CH3CH2I* → CH3CHI* + H* on Ir(111) at a MeCp precoverage of 1.9 nm⁻², 1.61 nm² cell
functional: harmonic transition-state theory on r²SCAN+rVV10//rev-vdW-DF2
remark: the same calculation in rev-vdW-DF2 missed its lab check on clean surfaces' barriers; the barrier may be too high, as the path starts above the reactants' lowest state
log₁₀ of the forward rate constant kf (s⁻¹) at 200 °C: 2.9
log₁₀ of the forward rate constant kf (s⁻¹) at 300 °C: 4.6
log₁₀ of the forward rate constant kf (s⁻¹) at 400 °C: 5.8
log10 of the reverse reaction rate per site in s⁻¹ at unit coverages and 300 °C: 1.4